DFT results

| formula | symmetry | method | result |
|---|---|---|---|
| RuNi2Pb | Fm-3m, #225 | MS2 | electronic density of states near the Fermi level (within about 0.2 eV) 1.005 states/eV per atom; avg. Fermi velocity v_F 2.016 10⁵ m/s |
| WNbC2 | P4/mmm, #123 | PBEsol | volumetric mass density 11.78 g/cm3; average nearest-neighbor distance 2.191 Å; unit-cell parameter a 3.110 Å; lattice parameter c 4.383 Å; mean W-site bond distance (CN = 6) 2.196 Å |
| SrPbZr2O6 | I-42m, #121 | PBEsol | calculated lowest direct bandgap 3.377 eV |
| LiZnAuSn | F-43m, #216 | PET-OMAD-S (machine-learned potential) | volume 17.1 Å^3/atom |